First-principles data

compound & space group & case & functional & remark & result & experimental value \\
\hline
AuCu$_{2}$Al & Pmmm & - & GGA-PBEsol & - & min. optical phonon freq. at Γ (imag. as negative) 123.8 1/cm & - \\
In2CO & R-3m & - & r²SCAN & - & min. optical phonon freq. at Γ (imag. as negative) 49.63 1/cm & - \\
2H-WSe$_{2}$ & - & sheared by +4.5% between the [1$\bar{1}$00] and [11$\bar{2}$0] axes & rev-vdW-DF2 & - & min. optical phonon freq. at Γ (imag. as negative) 15.48 1/cm & - \\
Mg2HgZn5Se8 & P3m1 & -1.5% uniaxial strain along [11-20] & SevenNet-0 (machine-learned potential) & - & min. optical phonon freq. at Γ (imag. as negative) 15.11 1/cm & - \\
AuGeTe$_{4}$ & C2/m & +1.2% isotropic strain within the (010) plane & MACE-MPA-0 (machine-learned potential) & - & min. optical phonon freq. at Γ (imag. as negative) 25.33 1/cm & - \\
CaSe$_{3}$ & Pc & constrained to the BaSe$_{3}$ lattice & PET-OMAD-S (machine-learned potential) & - & min. optical phonon freq. at Γ (imag. as negative) -43.77 1/cm & - \\
Zr$_{3}$AuAl$_{3}$Si$_{2}$ & P$\bar{6}$2m & - & GGA-PBEsol & - & min. optical phonon freq. at Γ (imag. as negative) 91.31 1/cm & - \\
Hf2SSe2Te & P3m1 & - & rev-vdW-DF2 & - & min. optical phonon freq. at Γ (imag. as negative) 32.72 1/cm & - \\
BeHgS$_{4}$Zn$_{2}$ & R3m, No. 160 & - & PET-OMat-S (machine-learned potential) & - & min. optical phonon freq. at Γ (imag. as negative) 30.10 1/cm; direction-averaged lattice contribution to the thermal conductivity at room temperature 2.222 W m⁻¹ K⁻¹; κ$_{lat}$ ⊥ c at room temperature 2.976 W m⁻¹ K⁻¹; κ$_{L}$,c(300 K) 0.715 W m⁻¹ K⁻¹; mean κ$_{lat}$ of the monoisotopic crystal at room temperature 2.287 W m⁻¹ K⁻¹ & - \\
V$_{2}$MoCr & Fm$\bar{3}$m & +0.75% [110] uniaxial strain & r²SCAN & - & min. optical phonon freq. at Γ (imag. as negative) 239.9 1/cm & - \\
CaGeN & P4/nmm & ε = +3% along [001], all other strain components zero & r²SCAN & - & min. optical phonon freq. at Γ (imag. as negative) 124.5 1/cm & - \\
GaAlBiSb & Cc & sheared by +1.5% between the [001] and [010] axes & PET-OMat-S (machine-learned potential) & - & min. optical phonon freq. at Γ (imag. as negative) 42.80 1/cm & - \\
Cs$_{2}$RbAlF$_{6}$ & Fm$\bar{3}$m & - & GGA-PBEsol & - & min. optical phonon freq. at Γ (imag. as negative) 45.83 1/cm; mean high-frequency relative permittivity 2.296; static refractive index n(0) averaged over directions 1.515; birefringence (n$_{e}$ − n$_{o}$) 0.000 & - \\
SnSe & R-3m & - & BEEF-vdW & doubtful: it relaxed to a cell whose proportions differ from the given one's by over 8% & min. optical phonon freq. at Γ (imag. as negative) 41.93 1/cm & - \\
AlB2-type VB$_{2}$ & - & - & SG4 & - & min. optical phonon freq. at Γ (imag. as negative) 486.1 1/cm & - \\
Cs4SSe & R-3m & - & GGA-PBEsol & - & min. optical phonon freq. at Γ (imag. as negative) 33.87 1/cm & - \\
GeSi$_{3}$ & P$\bar{4}$m2 & external pressure of 0.5 GPa & r²SCAN & - & min. optical phonon freq. at Γ (imag. as negative) 128.1 1/cm; direction-averaged lattice contribution to the thermal conductivity at room temperature 88.27 W m⁻¹ K⁻¹; κ$_{lat}$ ⊥ c at room temperature 93.89 W m⁻¹ K⁻¹; mean κ$_{lat}$ of the monoisotopic crystal at room temperature 98.95 W m⁻¹ K⁻¹ & Si0.75Ge0.25 (alloy, amorphous): thermal conductivity = 0.76 W/(m K) (film, differential 3-omega), thermal conductivity = 0.76 W/(m K) (298 K, sputtered film, out-of-plane) \\
Hf$_{2}$S & P6$_{3}$/mmc & +2.4% [11$\bar{2}$0] uniaxial strain & optPBE-vdW & - & min. optical phonon freq. at Γ (imag. as negative) 74.47 1/cm & - \\
TiAu$_{3}$In$_{2}$ & P4/mmm & - & MACE-MPA-0 (machine-learned potential) & - & min. optical phonon freq. at Γ (imag. as negative) 28.10 1/cm & - \\
In2PAs & P3m1 & on the lattice of In2PSb & MACE-MPA-0 (machine-learned potential) & - & min. optical phonon freq. at Γ (imag. as negative) 41.78 1/cm & - \\
LaLuCu$_{2}$O$_{2}$Te$_{2}$ & P4mm & constrained to the LaLuCu$_{2}$O$_{2}$Se$_{2}$ lattice & r²SCAN & - & min. optical phonon freq. at Γ (imag. as negative) 56.67 1/cm & - \\
Al$_{5}$P$_{3}$Sb$_{2}$ & R3m & -1.5% isotropic strain within the (10$\bar{1}$0) plane & PET-OMat-S (machine-learned potential) & - & min. optical phonon freq. at Γ (imag. as negative) 35.58 1/cm & - \\
RbMgCuSe$_{2}$ & Cmme & - & GGA-PBEsol & - & min. optical phonon freq. at Γ (imag. as negative) -52.92 1/cm; mean high-frequency relative permittivity 5.070; static refractive index n(0) averaged over directions 2.252 & - \\
Zn$_{2}$Ga$_{2}$O$_{5}$ & R3m & - & r2SCAN+D4 & - & min. optical phonon freq. at Γ (imag. as negative) 63.57 1/cm; mean high-frequency relative permittivity 4.033; static refractive index n(0) averaged over directions 2.008 & - \\